First-principles data

Compound & Space group & System & Theory & Result \\
\hline
Hg5SeTe4 & Cm & - & r2SCAN & formation energy -0.20 eV per atom \\
digallium pentatelluride & I4/m, #87 & Re-on-Ga substitution, 1 in 8 & HSE06 & substitutional energy 3.61 eV \\
stannite copper zinc germanium sulfide & - & Fe-on-Ge substitution, 1 in 4 & r2SCAN & lattice parameter a 5.273 angstrom; unit-cell edge length c 10.64 angstrom; average distance from the dopant site to its 4 nearest neighbors 2.262 angstrom; lattice volume change on a per-atom basis -0.167 % \\
Ba$_2$Pd$_6$SiAs & R-3m, #166 & - & PBEsol & elastic stiffness c33 137.3 GPa; elastic stiffness c44 21.96 GPa; Poisson's ratio (Hill) 0.375; longitudinal sound velocity v$_l$ (polycrystalline) 4.101 km/s; v$_t$ (polycrystal) 1.834 km/s; elastic-constant Debye temperature T$_D$ 224.2 K \\